DFT results

Within LAK on r2SCAN geometries, a Ga atom (with a share of the trapped electrons; neighbours O at 1.87, 1.91 and 1.96 Å; nearest metal Zn at 2.45 Å; 3.39 Å from the defect) at an O vacancy (charge 0; the missing O was bonded to 2 In and 1 Ga; nearest metals In at 2.4 Å, In at 2.5 Å, Ga at 3.1 Å, Ga at 3.4 Å and In at 3.5 Å) in amorphous InGaZnO4 of low density (5.24 g/cm³) (remark: such values missed their lab check; a learned potential made the glass) is found to have a gallium-71 quadrupolar coupling C_Q of -24.9 MHz and a quadrupole asymmetry parameter η of 0.70.